| Crystal | Symmetry | Case | Theory | Remark | Result |
|---|---|---|---|---|---|
| wurtzite GaN | P63mc | Cd on Ga's site next to a vacancy of N, charge +1, spin 1/2, about Cs symmetry, nucleus: Ga with 4 N at 1.89 to 1.96 Å, 3.18 Å from the atom with the most spin | r²SCAN on HSE06 geometries | this charge is never the stable one; the sign means little, as η is near 1 | quadrupole coupling eQVzz/h of ⁶⁹Ga -13.4 MHz |
| transition state of the gas-phase reaction CoCp(CO)2 + Si(OCH3)(OSiH3)3 → Co(CH3O)(CO)2 + Si(OSiH3)3(cyclo[CHCHCHCHCH]) | - | triplet path, step 1 of 2; second reactant: a molecular model of a methoxy group; surface modeled: silica | ωB97X-D3(BJ) | - | magnitude of the imaginary frequency 126 cm-1; C-Si distance (additional bond between the two reactants) 2.78 Å; C-Si Mayer bond order (additional bond between the two reactants) 0.14; total Hirshfeld charge on the first reactant's atoms 0.20 e; net spin population on the first reactant's atoms 1.96 |
| bare Rh(111) | - | band of the antisymmetric deformation of CH3 bonded to three Rh (2 modes per cell) at the reacting site after the step InMe3 → InMe2* + Me*, 1.0 nm² cell | rev-vdW-DF2 | not checked against measurements; the product may have lower forms | infrared intensity (per cell, field normal to the surface) 0.1 km/mol |
| interstitial oxygen in amorphous indium zinc oxide (In:Zn = 1:1) | - | site mean | HISS + transition-state theory with r²SCAN prefactors | a learned potential made the glass; not checked against measurements; it may sooner change its charge at most sites; a lower hop is often missed | log10 of the lowest-barrier hop's rate per second (charge 0, the O-O bond passes to another pair of O, at 100 °C) -12.2; log10 of the lowest-barrier hop's rate per second (charge 0, the O-O bond passes to another pair of O, at 250 °C) -5.0; log10 of the lowest-barrier hop's rate per second (charge 0, the O-O bond passes to another pair of O, at 400 °C) -0.9 |
| bare Ir(111) | - | Cl atom (bonded to W) of intact adsorbed WCl5, coverage 0.98 per nm² | RPBE ΔSCF on r²SCAN+rVV10 geometries | its lab check passed, but had no case like this; a charge-transfer final state, so the main line may lie higher | core-level Cl 2p3/2 binding energy (from the Fermi level, calibrated to one measured line) 197.76 eV |
| layer of SiO₂ on top of Si₃N₄ | - | Si atom (bonded to 4 N at 1.64 to 1.84 Å; 1.6 Å from the defect's centre; 3.9 Å into the amorphous Si3N4 from the interface) at an N dangling bond (backed by two Si) (charge -1; 4.4 Å into the amorphous Si3N4 from the interface) in a stack | r²SCAN ΔSCF on HSE06 geometries | atoms' shifts narrowly missed their lab check; one small model of the interface; the frozen core made Si's shifts 12% too large in test molecules | core-level Si 2p binding-energy shift (relative to the mean line inside the amorphous Si3N4 without the defect) -0.97 eV |
| N vacancy plus H close to the interface between SiO₂ and a polar face of Al₀.₂₅Ga₀.₇₅N | - | in Al₀.₂₅Ga₀.₇₅N, 1.3 Å from the metal-polar Al₀.₂₅Ga₀.₇₅N(0001)/SiO₂ interface (no. 1) | HSE06 | one site in one model; its depth differs with its charge; this method missed its lab check | isotropic Ga-69 hyperfine coupling of the atom with the most spin (charge state -1) 4419.9 MHz |
| amorphous In-Ga-Zn-O (In:Ga:Zn = 2:3:1) | - | O atom (neighbours Ga at 1.90 Å (which has 5 O), In at 2.16 Å (5 O), In at 2.17 Å (6 O); 3.92 Å from the defect) at an O vacancy (charge 0; the missing O was bonded to 1 In and 2 Ga; nearest metals Ga at 1.4 Å, Ga at 1.7 Å, In at 2.3 Å, Ga at 3.5 Å and Zn at 3.6 Å) | r²SCAN with half a core hole | such values missed their lab check; a learned potential made the glass | shift of the onset of the O K-edge absorption (relative to the same atom without the defect) -0.60 eV; shift of the centroid of the O K-edge absorption (relative to the same atom without the defect) -0.15 eV |
| the gas-phase reaction Al(CH3CH(CH3)O)(CH3)2 + Si(OH)3(Si(OH)3) → Al(CH3CH(CH3)O)(Si(OH)3)(CH3) + Si(OH)3(CH3) | - | second reactant: a molecular model of an oxygen vacancy, which is an Si-Si bond; surface modeled: silica | transition-state theory with Eckart tunneling on ωB97M-V//ωB97X-D3(BJ) | not checked against measurements; the pair has a much lower bound form, so the molecule may stay on the site instead; another of the model's groups binds in the highest saddle, which may lie too low; a lower saddle may exist; overstated, as the saddle lies below the reactants | log10 of the rate constant in cm³ molecule⁻¹ s⁻¹ (100 °C, high-pressure limit) -20.0; log10 of the rate constant in cm³ molecule⁻¹ s⁻¹ (200 °C, high-pressure limit) -19.8; log10 of the rate constant in cm³ molecule⁻¹ s⁻¹ (300 °C, high-pressure limit) -19.6; log10 of the rate constant in cm³ molecule⁻¹ s⁻¹ (400 °C, high-pressure limit) -19.5 |
| NH₂ on hydroxylated α-Al₂O₃(1-102) (4.1 terminal OH, 4.1 bridging OH per nm²) | - | non-dissociative adsorption, θ = 0.82 nm⁻² | ωB97M-V//r²SCAN+rVV10 | not checked against measurements | adsorption energy (negative if bound) -1.68 eV |
| cleavage of B-O in BF₂-OSi(OH)₃ (cluster model for borosilicate glass) by HF alongside HCl, in water | - | 3 additional explicit water molecules, 1 M preassociated etchant, associative pathway | ωB97M-V/SMD//B3LYP-D4 | this method missed its lab check; rough, as its top isn't a saddle | gas-phase electronic part of the Gibbs energy barrier at 25 °C 27.7 kJ/mol; continuum solvation part of the Gibbs energy barrier at 25 °C 59.2 kJ/mol; zero-point part of the Gibbs energy barrier at 25 °C -11.8 kJ/mol; thermal enthalpy part of the Gibbs energy barrier at 25 °C 5.0 kJ/mol; entropic (-TΔS) part of the Gibbs energy barrier at 25 °C -12.8 kJ/mol |
| tausonite (strontium titanium oxide) | - | Au atom occupying a Sr lattice site | r²SCAN with HSE06 band edges | spin-orbit coupling matters here, and is left out; less sure for a partly filled d or f shell; the host's gap is unsure; this method missed its lab check | transition level above valence band (+3/+2) 0.41 eV; transition level below conduction band (+3/+2) 2.92 eV; transition level above valence band (+2/+1) 0.77 eV; transition level below conduction band (+2/+1) 2.56 eV; transition level above valence band (+1/-1) 1.59 eV; transition level below conduction band (+1/-1) 1.74 eV |
| low-cristobalite SiO₂(101) (single-silanol coverage: 4.9 nm⁻²) | - | band of the O-H stretch of weakly hydrogen-bonded OH bonded to Si (2 modes per cell) at the reacting site before the step O-HfCl3* + MeNH2 → O-HfCl2(NHMe)* + HCl (earlier: HfCl4 binds at O-H and loses Cl as HCl), 1.6 nm² surface cell | rev-vdW-DF2 | not checked against measurements | infrared intensity (per cell, field normal to the surface) 77 km/mol |
| bilayer GaS (parallel, AbbA BccB → AbbA CaaC sliding) | - | strain: -4% biaxial, stacking order: bottom → top, anions: uppercase | r²SCAN+rVV10 | not checked against measurements; the shear stress is rough | peak interlayer shear stress 263 MPa |
| c-indium sesquioxide | - | Ag atom occupying an In lattice site, charge -1, spin 1/2, on the In site with 6 O at a mean 2.19 Å, about C2 symmetry, nucleus: In with 6 O at 2.15 to 2.19 Å, 3.75 Å from the atom with the most spin, mean of 2 alike | DD-PBE0 on HSE06 geometries | - | quadrupole coupling eQVzz/h of ¹¹⁵In 164 MHz; net spin on the atom (in its Voronoi cell) 0.001 electrons |
| clean (111) surface of aluminum | - | band of the antisymmetric Al-F stretch of F bonded to two Al (one mode per cell) at the reacting site after the step MoF6 → MoF5* + F*, 1.1 nm² surface cell | rev-vdW-DF2 | such values missed their lab check in r2SCAN+rVV10; the product may have lower forms | harmonic wavenumber 349 cm-1 |